Computed values

We ran GAM on Ru2CoNi2Al5 intermetallic [P4/mmm] and found that its electronic DOS in a window of about ±0.4 eV centered on the Fermi energy is 0.519 states/eV per atom, its DOS spin polarization near E_F is 2.86 % and its maximum site-projected spin moment is 0.625 μB.
We ran HSE06 on Bi substituting for Se (next to 1 Sn and 2 Ta) in a sheet of TaSnSSe3 (8.33% Bi) and found that its electronic DOS in a window of about ±0.4 eV centered on the Fermi energy is 0.142 states/eV per atom.
When Sb_{Ge} in GaGe2Bi [I-42d] (1 out of 16) is calculated with r2SCAN, the electronic DOS in a window of about ±0.4 eV centered on the Fermi energy is 0.189 states/eV per atom.
We ran r2SCAN on Sn_{Zr} (6-fold site) in zirconium aluminum nitride (Zr3AlN2) [P63/mmc] (1 out of 24) (remark: doubtful: the cell's symmetry or starting geometry may have kept it from a lower structure) and found that its electronic DOS in a window of about ±0.4 eV centered on the Fermi energy is 0.434 states/eV per atom.
When Li_{Zn} in Ir3CuZn4 intermetallic [I4/mmm] (dopant: Li, 25%) is calculated with r²SCAN+SOC, the electronic DOS in a window of about ±0.4 eV centered on the Fermi energy is 0.549 states/eV per atom.
When V_{Hf}^0 (site 4 of 4) in Hf4NbC2N3 [Cm] (supercell size: 30 atoms) is calculated with LDA, the electronic DOS in a window of about ±0.4 eV centered on the Fermi energy is 0.239 states/eV per atom.
We ran r2SCAN on V_{Se}^0 in yttrium copper selenide (Y2CuSe) [P21/m] (supercell size: 32 atoms) and found that its electronic DOS in a window of about ±0.4 eV centered on the Fermi energy is 0.676 states/eV per atom.
When Al_{i}^0 in IrAl5 intermetallic [I4/mcm] (supercell size: 24 atoms) is calculated with HSEsol, the electronic DOS in a window of about ±0.4 eV centered on the Fermi energy is 0.168 states/eV per atom.